Computed values

compound	symmetry	method	mean vibrational wavenumber of the W sublattice [cm^-1]	mean vibrational wavenumber of the Ni sublattice [cm^-1]
WNi4	I4/m	r²SCAN	141	212